DFT results

formula, symmetry, functional, remark, "energy of mixing ΔE_mix (reference states: RuNi6Zn and RuCo6Zn, both in space group P4/mmm) [meV atom⁻¹]"
RuCo3Ni3Zn, Fmm2, DFT (r2SCAN), doubtful: it includes the strain energy of another functional's geometry, -15.05